Compound & Symmetry & System & Theory & Remark & Result \\
\hline
monoclinic Cd₃S₂Se₄Zn₃ & Cm & - & Stillinger-Weber (force field) & - & K0 65 GPa \\
monoclinic BaLaMgSrTe₄ & P2/m & - & r2SCAN & - & volumetric mass density 5.313 g/cm3; mean nearest-neighbor separation 3.176 angstrom; a 8.059 angstrom; length of lattice vector b 4.575 angstrom; lattice parameter c 8.069 angstrom; β (conventional cell) 109.3 ° \\
tetragonal ordered BeSn₀.₅Ge₀.₅Sb₂ & I4̄ & - & MACE-MPA-0 (machine-learned potential) & without LO-TO splitting & highest Γ-point phonon frequency 466 cm⁻¹ \\
hexagonal AlRu₉ & P6̄m2 & -1.5% (112̄0) biaxial strain & PBEsol & - & mean atomic volume 13.1 Å3/atom \\
tetragonal As₂CuO₄ & P4₂/mbc & +1.5% (110) biaxial strain, out-of-plane dimension fixed & rev-vdW-DF2 & doubtful & hole conductivity effective mass (directional harmonic mean) 2.967 mₑ \\
C26H12Br4GaS14 & P21/m & -1.6% biaxial strain in the (001) plane & HSE03 & - & calculated energy band gap 0.00 eV \\
monoclinic Mo₄STe₉V & Cm & - & HSE06 & doubtful: it includes the strain energy of another functional's geometry & formation enthalpy -0.36 eV atom⁻¹ \\
MgHf2Ni4Al & P-31m & - & r2SCAN & - & mean atomic volume 14.5 Å3/atom \\
NaAlSe2 & I-42d & on the lattice of AgAlSe2 & GW (G₀W₀@HSE06) & - & calculated energy band gap 5.12 eV \\
cubic Ca₂O₆SbY & Fm3̄m & - & HSE06 & - & volumetric mass density 4.622 g/cm3; mean nearest-neighbor separation 2.164 angstrom; a 8.222 angstrom; Ca-site bond length averaged over the 12 nearest neighbours 2.909 angstrom \\
tetragonal Al₃CuRu & I4mm & sheared by +2.25% between the [110] and [001] axes & PBEsol & - & near-Fermi-level density of states (DOS, window half-width ≈ 0.2 eV) 0.265 states/eV per atom; strain energy per atom 2.245 meV atom⁻¹; τ 2.368 GPa \\
monoclinic Co₄NiRh₃ & Pm & sheared by +6.75% between the [100] and [010] axes & BEEF-vdW & - & magnetic moment 1.14 μB per atom \\
Hf2CrAg & P4/mmm & - & MACE-MPA-0 (machine-learned potential) & - & wavenumber of the lowest-lying optical phonon at the Brillouin zone centre (negative if imaginary) 61.22 cm⁻¹ \\
tetragonal ordered HfTaTe₀.₂₅Se₀.₇₅ & I4mm & - & r2SCAN+D3(BJ) & - & formation enthalpy -0.78 eV atom⁻¹ \\
B2 NiMn & Pm-3m & - & SCAN+rVV10 & - & magnetic moment 2.43 μB per atom \\
orthorhombic ordered MgS₀.₂₅Se₀.₇₅ & Amm2 & +3.6% (001) biaxial strain & r2SCAN & - & electron band mass 0.23 mₑ \\